When CoPt3Ni4 in Imm2 (+2% (100) biaxial strain, out-of-plane dimension fixed) is calculated with DFT-HSE06, the net spin moment is 0.87 μB per atom.

We ran HSE06+D3(BJ) on Hf3SSeTe4 in P3m1 and found that its DOS near EF (about ±0.2 eV) is 0.089 states/eV per atom.